Calculated properties

formula, space group, theory, bulk elastic modulus [GPa]
ordered NiIn0.25Al0.75, P4/mmm, PET-OMat-S (machine-learned potential), 143
HfZrSi, P63/mmc, HSE06, 137